{"compound": "Ta2Zr5", "space_group": "I4/mmm", "method": "HISS", "density of states within about 0.2 eV of the Fermi level [states/eV per atom]": 1.071}